First-principles data

When a neutral N vacancy in rhombohedral ScTiN<sub>2</sub> [#166] (28-atom host supercell, chemical potentials taken from the elemental phases) is calculated with PBEsol, the formation energy is 3.54 eV.

When a neutral Zn vacancy in Zn2SiO4 [I-42d] (28-atom cell, from the pure elements) is calculated with PBEsol, the formation energy is 6.43 eV.

We ran PBE on a neutral Li interstitial in GeSi11 [C2] (36-atom cell, Si-rich) and found that its formation energy is 0.31 eV.

When a neutral O vacancy in ReO3-type tungsten(VI) oxide (in the tungsten-rich limit, using a cell of 32 atoms) is calculated with PBE, the formation energy is 0.52 eV.

We ran PBE on a neutral Al-on-Cu antisite in CoCuAl4 [P4/mmm] (24-atom cell, from the pure elements) (remark: doubtful: it includes the strain energy of another functional's geometry) and found that its formation energy is 1.11 eV.

We ran LDA on a neutral Na vacancy (site 3 of 3) in monoclinic Na<sub>3</sub>BiO<sub>4</sub> [#13] (32-atom host supercell, chemical potentials taken from the elemental phases) (remark: doubtful: it includes the strain energy of another functional's geometry) and found that its formation energy is 4.63 eV.

We ran MACE-MPA-0 (machine-learned potential) on a neutral Co-on-Ir antisite in rhombohedral IrCo [#166] (-1.5% equibiaxial strain in (0001) ∥ cubic {111}, supercell size: 32 atoms, μ at the Ir-rich limit) (remark: not the ground state) and found that its formation energy is -0.30 eV.

We ran SevenNet-l3i5 (machine-learned potential) on a neutral O interstitial in orthorhombic Hf<sub>2</sub>TiNbN<sub>4</sub> [#47] (32-atom host supercell, chemical potentials taken from the elemental phases) and found that its formation energy is -0.19 eV.

When a neutral C-on-Pb antisite (next to 2 C) in tetragonal Pb<sub>4</sub>C<sub>3</sub>Ge [#115] (32-atom host supercell, chemical potentials taken from the elemental phases) is calculated with r2SCAN, the formation energy is -1.38 eV.

We ran MACE-MPA-0+D3(BJ) (machine-learned potential) on a neutral Se vacancy (site 2 of 2) in trigonal ordered In<sub>0.25</sub>Ga<sub>0.75</sub>Te<sub>0.5</sub>Se<sub>0.5</sub> [#156] (32-atom host supercell, chemical potentials taken from the elemental phases) (remark: doubtful: the cell, or its vacuum, may be too small for this result) and found that its formation energy is 3.01 eV.

We ran PET-OMat-S (machine-learned potential) on a neutral Ge vacancy (site 2 of 2) in Ti6Ni16Ge7 [Fm-3m] (29-atom cell, from the pure elements) and found that its formation energy is 2.30 eV.

When a neutral Te vacancy in orthorhombic BeZn<sub>2</sub>S<sub>2</sub>Te [#44] (30-atom host supercell, chemical potentials taken from the elemental phases) is calculated with PBE+D3(BJ) (remark: doubtful: it includes the strain energy of another functional's geometry), the formation energy is 2.58 eV.

We ran PBEsol on a neutral O interstitial in Sr2MnO4 [I4/mmm] (28-atom cell, from the pure elements) and found that its formation energy is 1.07 eV.

We ran r2SCAN on a neutral H interstitial in trigonal ordered MoS<sub>1.75</sub>Se<sub>0.25</sub> [#156] (48-atom host supercell, chemical potentials taken from the elemental phases) (remark: doubtful: it includes the strain energy of another functional's geometry) and found that its formation energy is 1.81 eV.

We ran MACE-MPA-0 (machine-learned potential) on a neutral N vacancy in delta′-dititanium nitride [#141] (in the titanium-rich limit, using a cell of 30 atoms) and found that its formation energy is 0.26 eV.

We ran r2SCAN on a neutral Y vacancy in trigonal MgYAg [#157] (27-atom host supercell, chemical potentials taken from the elemental phases) and found that its formation energy is 2.48 eV.

When a neutral Zn vacancy in Mg3ZnO4 [Cmmm] (32-atom cell, from the pure elements) is calculated with PBE (remark: doubtful: it includes the strain energy of another functional's geometry), the formation energy is 5.38 eV.

We ran revPBE on a neutral H interstitial in orthorhombic LaAu<sub>2</sub> [#74] (in the lanthanum-rich limit, using a cell of 24 atoms) (remark: doubtful: it includes the strain energy of another functional's geometry) and found that its formation energy is 0.22 eV.

When a neutral In vacancy (next to 2 As and 2 P) in orthorhombic ordered InP<sub>0.25</sub>As<sub>0.5</sub>Sb<sub>0.25</sub> [#25] (32-atom host supercell, chemical potentials taken from the elemental phases) is calculated with MACE-MPA-0 (machine-learned potential), the formation energy is 2.15 eV.

We ran PBEsol on a neutral Sn-on-Ge antisite (site 3 of 3) in SnGe3Si2N8 [Pm] (28-atom cell, from the pure elements) and found that its formation energy is 1.44 eV.

We ran vdW-DF-cx on a neutral Hf vacancy (next to 3 C and 3 N) in trigonal Hf<sub>3</sub>CN<sub>2</sub> [#164] (24-atom host supercell, chemical potentials taken from the elemental phases) (remark: doubtful: it includes the strain energy of another functional's geometry) and found that its formation energy is 5.04 eV.

We ran PET-OMat-S (machine-learned potential) on a neutral H vacancy in rhombohedral Mn<sub>2</sub>NH [#166] (28-atom host supercell, chemical potentials taken from the elemental phases) and found that its formation energy is 0.14 eV.

We ran PBE on a neutral Y-on-Sc antisite (site 2 of 2) in trigonal Y<sub>3</sub>Sc<sub>2</sub>AlN<sub>6</sub> [#156] (36-atom host supercell, chemical potentials taken from the elemental phases) and found that its formation energy is 0.57 eV.

When a neutral Au vacancy in tetragonal Na<sub>4</sub>MgAu [#97] (24-atom host supercell, chemical potentials taken from the elemental phases) is calculated with PET-OMAD-S (machine-learned potential), the formation energy is 1.29 eV.

We ran MACE-MPA-0 (machine-learned potential) on a neutral Ge vacancy in hexagonal ordered Ge<sub>1.5</sub>Si<sub>1.5</sub>N<sub>4</sub> [#174] (28-atom host supercell, chemical potentials taken from the elemental phases) and found that its formation energy is 9.25 eV.

When a neutral Ni vacancy in rhombohedral Co<sub>3</sub>NiSi<sub>4</sub> [#146] (32-atom host supercell, chemical potentials taken from the elemental phases) is calculated with PBEsol, the formation energy is 1.31 eV.

When a neutral Si-on-Ge antisite (site 1 of 3) in monoclinic ordered WGe<sub>0.75</sub>Si<sub>1.25</sub> [#8] (36-atom host supercell, chemical potentials taken from the elemental phases) is calculated with PET-OMAD-S (machine-learned potential), the formation energy is -0.65 eV.

We ran PBE on a neutral Cu interstitial in cubic ordered Sn<sub>0.375</sub>Si<sub>0.125</sub>Ge<sub>0.5</sub> [#215] (32-atom host supercell, chemical potentials taken from the elemental phases) and found that its formation energy is 1.45 eV.

When a neutral Li-on-Na antisite (site 2 of 2) in rhombohedral ordered Na<sub>0.8</sub>Li<sub>0.2</sub>F [#166] (30-atom host supercell, chemical potentials taken from the elemental phases) is calculated with PBE+D3(BJ) (remark: doubtful: it includes the strain energy of another functional's geometry), the formation energy is -0.24 eV.

We ran rVV10 on a neutral H interstitial in trigonal Ge<sub>2</sub>Sc<sub>2</sub>Te<sub>5</sub> [#164] (36-atom host supercell, chemical potentials taken from the elemental phases) and found that its formation energy is 2.06 eV.

We ran r2SCAN+rVV10 on a neutral C vacancy (site 7 of 8) in HfSi7C8 [Pm] (32-atom cell, from the pure elements) (remark: doubtful: it includes the strain energy of another functional's geometry) and found that its formation energy is 2.21 eV.

We ran PET-OMAD-S (machine-learned potential) on a neutral vanadium-on-Nb antisite in rhombohedral VNbC<sub>2</sub> [#166] (28-atom host supercell, chemical potentials taken from the elemental phases) and found that its formation energy is 0.24 eV.